{"compound": "bixbyite Dy2O3 (110) covered by body-centered cubic K (110)", "method": "r²SCAN+rVV10", "d_min (film–substrate) [angstrom]": 2.57, "dipole potential step across the interface [eV]": 0.87}
{"compound": "tetragonal AgLaOS (001) covered by orthorhombic PdF4 (100)", "method": "r²SCAN+rVV10", "d_min (film–substrate) [angstrom]": 2.05, "dipole potential step across the interface [eV]": 5.79}